We ran HISS on ordered GeS₀.₂₅Se₀.₂₅Te₀.₅ (R3m, #160) (at a pressure of 3 GPa) and found that its computed E<sub>g</sub> (direct) is 0.875 eV.
When tetragonal HfZrGe<sub>2</sub>O<sub>8</sub> (I-4m2) (-3% biaxial strain in the (100) plane) is calculated with ωB97X, the computed E<sub>g</sub> (direct) is 11.93 eV.
When MgZn3Se2Te2 (P3m1) (-3.6% biaxial strain in the (0001) plane) is calculated with HSE06, the computed E<sub>g</sub> (direct) is 1.514 eV, the strain energy is 22.55 meV per atom and the average in-plane stress (tensile positive) is -3.902 GPa.
We ran HSE06 on monoclinic In<sub>3</sub>AlSb<sub>3</sub>As (Cm) (-1.5% uniaxial strain along [100]) and found that its computed E<sub>g</sub> (direct) is 0.474 eV.
When cubic SrCaAuSb (F-43m) (on the lattice of SrCaAuBi) is calculated with PBE0, the computed E<sub>g</sub> (direct) is 1.196 eV.
We ran B3PW91 on InGaAl₂P₄ (Pmm2, #25) and found that its computed E<sub>g</sub> (direct) is 2.797 eV.
Experiment gives unstrained GeO2 (rutile, P42/mnm) a band gap of 4.68 eV. When alpha-PbO2-type GeO2 (Pbcn) (+1.5% shear strain between [010] and [100]) is calculated with HSE06, the computed E<sub>g</sub> (direct) is 4.020 eV.
When orthorhombic V<sub>2</sub>MoO<sub>8</sub> (Cmm2) is calculated with HSE06, the computed E<sub>g</sub> (direct) is 2.663 eV.
When tetragonal Hf<sub>2</sub>GeN<sub>4</sub> (I-42d) (+2.4% uniaxial strain along [001]) is calculated with DD-RSH-CAM, the computed E<sub>g</sub> (direct) is 3.222 eV.
When SrK2SiS3Se (P1) is calculated with HSE06, the computed E<sub>g</sub> (direct) is 4.207 eV and the hole effective mass (harmonic mean over directions) is 1.453 m_0.
When tetragonal HfZr<sub>2</sub>TiO<sub>8</sub> (I-42m) is calculated with LDA, the computed E<sub>g</sub> (direct) is 3.575 eV.
We ran HSE06 on orthorhombic GaBNP (Pmc2<sub>1</sub>) and found that its computed E<sub>g</sub> (direct) is 1.416 eV.
When rhombohedral Na<sub>6</sub>B<sub>2</sub>AsP<sub>3</sub> (R3) is calculated with HSE06, the computed E<sub>g</sub> (direct) is 2.673 eV.
When hexagonal AlB<sub>2</sub>N<sub>3</sub> (P6<sub>3</sub>mc) (at 12 GPa) is calculated with HSE06, the computed E<sub>g</sub> (direct) is 6.717 eV.
When trigonal B<sub>3</sub>PSb<sub>2</sub> (P3m1) is calculated with HISS+SOC, the computed E<sub>g</sub> (direct) is 2.027 eV.
We ran PBEsol+D3 on tetragonal GaBP<sub>2</sub> (P-4m2) (+1.6% uniaxial strain along [100], other dimensions held) and found that its computed E<sub>g</sub> (direct) is 0.617 eV.